First-principles data

the fluorine-on-oxygen substitutional defect in amorphous indium-gallium-zinc oxide (In:Ga:Zn molar ratio of 2:3:1) (at an O site originally bonded to Ga at 1.91 Å, Zn at 1.95 Å, Zn at 1.98 Å, In at 2.20 Å, Fermi level at the conduction band minimum, against ½F2 and ½O2) was studied in HSE06 (remark: a learned potential made the glass; not checked against measurements; one site in one model; a lower form of another sort isn't counted), where its formation energy in charge state +1 equals -0.40 eV. Within r2SCAN+rVV10, a 3-atom Nb cluster on α-cristobalite SiO2(101) with 4.9 single silanols per nm² (lowest form found, unreacted with the surface) (remark: this method missed its lab check; may include a change of the surface itself; rests on an intact structure that is metastable against reacting with the surface) is found to have an energy gain per atom on clustering of isolated adatoms (positive if clustering is favorable) of 2.17 eV, an adatom detachment energy (one atom, final state an isolated adatom) of 3.28 eV, an excess energy per atom relative to the bulk metal of 3.55 eV and a binding energy per atom relative to free atoms (positive = bound) of 3.21 eV. interstitial carbon near the interfaces of SiO2 with the two polar faces of 4H-SiC (model 3) (0.6 Å into the amorphous SiO2 from interface 2, the C face, (000-1), of 4H-SiC against SiO2, bonded to 1 C + 1 O at charge +2, bonded to 1 C + 1 H + 1 O + 1 Si at charge -2) was studied in TASK (remark: one site in one model; one charge is only metastable; includes a wider rearrangement of the stack; the defect moves or rebonds away from this site; the same calculation in HSE06 missed its lab check), where its (0/-2) charge transition level above the VBM of 4H-SiC equals 3.14 eV. The reaction AsH2C(CH3)3(g) + CH3* → AsHC(CH3)3* + CH4(g) (exchange with a surface group; the molecule's H atom bonds to the surface group's C atom, and the rest of the molecule stays on the surface) at a surface Ga atom on otherwise clean GaP(110) (a neighbouring P bears H, 1.25 nm² cell) was studied in HSE06-D3(BJ)//r2SCAN+rVV10 (remark: not checked against measurements), where its adsorption energy E_ads of the reactant (negative = exothermic) equals -1.27 eV, its overall reaction energy ΔE (isolated reactants → isolated products) equals -0.79 eV, its E(adsorbed products before desorption) − E(separated reactants) equals -1.07 eV and its energy change on desorption of the product molecule (adsorbed → gas) equals 0.28 eV. Within ωB97M-V/SMD//B3LYP-D4, the second intermediate in the aqueous cleavage of the Si-N bond of SiF3-N(CH3)SiH3 (a cluster model of SiCN) by acid hydrolysis with H3O⁺ (3 further explicit waters, etchant at 1 mol/L, associative path; at this point: adduct) is found to have a Wiberg bond index of the Si–N bond to the leaving group of 0.54, an IAO charge on the central Si atom of 2.01 e, an intrinsic atomic orbital (IAO) charge of the departing nitrogen of -0.81 e and a Wiberg bond order of the new Si–O bond of 0.63. An aluminum-site vacancy in theta-aluminum oxide (on the Al site with 4 O neighbours at a mean 1.77 Å, net spin 2 μB at charge -1 and 1 μB at charge -2, in a metastable form at charge -2) was studied in HISS + one-dimensional multiphonon theory with HSE06 coupling (remark: from an extrapolated curve; other routes probably dominate; such values missed their lab check badly, and real capture can be far faster), where its σ_p(T = 300 K) for direct multiphonon capture of a hole at a defect of charge -2 equals 8.7e-17 cm². the protonolysis reaction HfI4(g) + CH3CH2OH(g) → Hf(CH3CH2O)I3(g) + HI(g) was studied in transition-state theory with Eckart tunneling on ωB97M-V//ωB97X-D3(BJ) (remark: this method missed its lab check on rates), where its common logarithm of the high-pressure limiting rate coefficient in cm³ molecule⁻¹ s⁻¹ at 100 °C equals -13.8, its common logarithm of the high-pressure limiting rate coefficient in cm³ molecule⁻¹ s⁻¹ at 200 °C equals -13.9, its common logarithm of the high-pressure limiting rate coefficient in cm³ molecule⁻¹ s⁻¹ at 300 °C equals -13.9 and its common logarithm of the high-pressure limiting rate coefficient in cm³ molecule⁻¹ s⁻¹ at 400 °C equals -13.9. Within HSE06, Sn on Si's site next to Te on Si's site in diamond cubic Si [Fd-3m] (charge +1, spin 1/2, about C3v symmetry, nucleus: Sn with 3 Si at 2.51 to 2.52 Å and 1 Te at 2.83 Å, part of the defect, 4.35 Å from the atom with the most spin) (remark: probably depends on the cell's size) is found to have a ∫(ρ↑ − ρ↓) dV over the atom's Voronoi cell of 0.039 electrons, a site-projected net spin of s character (PAW sphere) of 0.001 electrons, a net p-electron spin within the atom's projector augmented-wave sphere of 0.018 electrons and a N_d↑ − N_d↓ in the atom's PAW sphere of 0.001 electrons. Within ωB97M-V/C-PCM//B3LYP-D4, the cleavage of the Mo–O bond by HBr in water for the MoO2(OH)-OMoO2OH cluster model of MoO3 (3 further explicit waters, etchant at 1 mol/L, its parts already together, a path on which the metal first binds the new group) (remark: this method missed its lab check; the vibrations don't confirm a saddle; includes the metal's uptake of water; the metal may hold too few waters; forms with a further bridge, which can be much lower, were left out) is found to have a ΔG(isolated reactants → transition state 2) for cleavage of the Mo–O bond at 25 °C of 3.8 kJ mol⁻¹. Within HSE06, the boron-phosphorus pair (B(Ga)–P(N)) in hexagonal gallium(III) nitride (charge +1, spin 1/2, about Cs symmetry, nucleus: Ga with 4 N at 1.95 to 2.09 Å, 3.1 Å from the atom with the most spin) (remark: this charge is never the stable one) is found to have a C_Q(⁶⁹Ga) of 20.2 MHz, an asymmetry of the EFG tensor of 0.77, a ∫(ρ↑ − ρ↓) dV over the atom's Voronoi cell of -0.001 electrons, a site-projected net spin of s character (PAW sphere) of -0.001 electrons, a net p-electron spin within the atom's projector augmented-wave sphere of 0.001 electrons and a N_d↑ − N_d↓ in the atom's PAW sphere of 0.001 electrons. carbon on oxygen's site with extra hydrogen near the interface of amorphous SiO2 on amorphous InGaZnO4, model 2 (6.6 Å into the amorphous InGaZnO4 from interface 1) was studied in HSE06 (remark: one site in one model; includes a wider rearrangement of the stack; an unsure charge correction; the passivant doesn't stay bonded at the defect; its depth differs with its charge; not checked against measurements), where its DFT reaction energy of passivation against H2 molecules, E_F at mid-gap in amorphous InGaZnO4 (negative values exothermic) equals -2.03 eV. the reaction NiCp(NO)* + H* → Ni(NO)* + CpH* on Ni/Si-terminated NiSi(111) precovered with 2.6 H per nm² (1.16 nm² cell) was studied in r2SCAN+rVV10//rev-vdW-DF2 (remark: the same calculation in rev-vdW-DF2 missed its lab check on clean surfaces' barriers; the layer rearranges into a higher form than its reference, and a lower one may exist; a lower path, on which other bonds change too, may exist; only an estimate, as no saddle converged; further bonds break past the saddle), where its transition-state energy relative to the separately adsorbed reactants equals 2.15 eV. The nitrogen-tin pair (N(O)–Sn(Hf)) in monoclinic hafnia [P21/c] (charge +2, spin 1/2, on the O site with 3 Hf at a mean 2.08 Å, about C1 symmetry, nucleus: O with 1 N at 1.39 Å and 3 Hf at 2.25 to 2.28 Å, 1.39 Å from the atom with the most spin) was studied in r2SCAN on HSE06 geometries, where its ¹⁷O C_Q equals -11.6 MHz and its ∫(ρ↑ − ρ↓) dV over the atom's Voronoi cell equals 0.115 electrons. Within r2SCAN+rVV10//rev-vdW-DF2, MoI3 adsorbed on Si-terminated Mo3Si(110) precovered with 17.7 Si per nm² (1.35 nm² cell) (remark: the same calculation in rev-vdW-DF2 missed its lab check on clean surfaces; the surface itself rearranges; the search may have missed a lower arrangement of the layer) is found to have an energy of adsorption (negative = exothermic) of -4.90 eV and an adsorption energy relative to that on the clean surface (positive = destabilized) of 0.09 eV. An In atom (with a share of the trapped electrons; neighbours O at 2.17, 2.20, 2.22, 2.24 and 2.32 Å; nearest metal In at 2.78 Å; 3.2 Å from the defect) at interstitial H (charge -1; as a hydroxyl; nearest metals In at 2.4 Å, Ga at 2.5 Å, In at 2.8 Å, In at 2.8 Å and In at 3.2 Å) in In-Ga-Zn oxide (amorphous, 2:1:1 metal atomic ratio) was studied in HSE06 on r2SCAN geometries (remark: such values missed their lab check, which had only other elements; a learned potential made the glass; it may ionize in a larger cell; metals trap two of the electrons, and in HSE06 such forms are almost never as stable as charge +1; includes a lasting rearrangement of the glass; the sign means little, as η is near 1), where its ¹¹⁵In nuclear quadrupole coupling constant (C_Q) equals 190 MHz and its asymmetry η_Q of the quadrupole coupling tensor equals 0.91. Within LC-ωPBE-D3(BJ)/SMD//B3LYP-D4, the aqueous cleavage of the Ti-N bond of Ti(OOH)(OH)2-NHTi(OH)3 (a cluster model of titanium nitride in peroxide) by HF with H3O⁺ (3 further explicit waters, etchant at 1 mol/L, its parts already together, a path on which the metal first binds the new group) (remark: this method missed its lab check; the metal has fewer neighbors than in many solids, so may react far more easily than its film; the metal may hold too few waters; ωB97M-V's barriers on metals are below measured ones; forms with a further bridge, which can be much lower, were left out) is found to have an effective activation Gibbs energy at 25 °C (maximum rise above the lowest preceding minimum, reactants included) of 36.0 kJ mol⁻¹ and a log10 k (Eyring, per bond, k in s⁻¹, 25 °C, 1 M preassociated etchant) of 6.5.